At the rev-vdW-DF2 level, the band of the antisymmetric Si-H stretch of SiH2 bonded to Cl and O (one mode per cell) at the reacting site after the step O-SiMe3* + SiH2Cl2 → O-SiH2Cl* + SiMe3Cl (earlier: SiMe3(NMe2) binds at O-H and loses NMe2 as HNMe2) on OH-terminated α-cristobalite SiO2(101) with 4.9 single Si-OH groups per nm² (cell area 1.6 nm²) (remark: not checked against measurements; the product may have lower forms) shows an out-of-plane IR intensity per cell of 0.2 km/mol.